{"formula": "Ca₅Au₄Ge", "sg": "P4/mmm, tetragonal", "case": "(110) surface, d_slab = 10.0 Å", "xc": "r2SCAN+SOC", "N(E) within ~0.2 eV of EF [states/eV per atom]": 0.573}
{"formula": "Mg₄Sc₃Ag", "sg": "P4/mmm, tetragonal", "case": "(110) surface, d_slab = 4.9 Å", "xc": "PBEsol", "N(E) within ~0.2 eV of EF [states/eV per atom]": 1.384}
{"formula": "TaWMo₂", "case": "(010) surface slab, around 9 Å in thickness, indices relative to the ordered structure's axes", "xc": "r2SCAN", "N(E) within ~0.2 eV of EF [states/eV per atom]": 0.696}
{"formula": "PdNi₃GeSi", "sg": "P3m1, trigonal", "xc": "AM05", "N(E) within ~0.2 eV of EF [states/eV per atom]": 0.569}
{"formula": "SrCa₄Au₂", "case": "(001) surface slab, approximately 8 Å thick, indexed in the ordered unit cell, with Y on the outermost Ca sites", "xc": "AM05", "N(E) within ~0.2 eV of EF [states/eV per atom]": 1.106}
{"formula": "Zr₄NiS₈", "sg": "C2/m, monoclinic", "case": "(100) surface, d_slab = 8.4 Å", "xc": "HSE06", "N(E) within ~0.2 eV of EF [states/eV per atom]": 0.215}
{"formula": "CeAgSi₂", "sg": "Cmcm, orthorhombic", "xc": "BEEF-vdW", "N(E) within ~0.2 eV of EF [states/eV per atom]": 1.437, "spin polarisation in the vicinity of the Fermi level [%]": 60.44, "largest local magnetic moment (spin contribution) [μ_B]": 0.633}
{"formula": "SrAu2Ag2", "sg": "I4/mmm", "case": "(100) surface, 6.2 Å film", "xc": "PBEsol", "remark": "doubtful", "N(E) within ~0.2 eV of EF [states/eV per atom]": 0.383}